formula, space group, case, method, remark, result
cubic LaAlO3, Pm-3m, "La migration by the vacancy mechanism, charge: 3, path: the easiest", r²SCAN on a learned potential's paths, -, migration energy 4.93 eV
zinc-blende ZnTe, -, "vacancy-mediated Na diffusion on the Zn sublattice, 3- charge state", HSE, "The guest and the vacancy have formal charges of one sign, so they may repel, and be kept together only by the definition; In r2SCAN a form with the empty site further from the guest, or the host further rearranged, lies up to 0.2 eV below the lowest compact form", barrier to long-range migration in three dimensions 1.23 eV